Formula & Symmetry & Case & Theory & Mean density of states in a window of roughly ±0.2 eV centred on E$_{F}$ [states/eV per atom] \\
\hline
hexagonal tantalum(III) nitride (TaN) & P$\bar{6}$m2 & at the lattice parameters of WN & DFT-LDA & 0.033 \\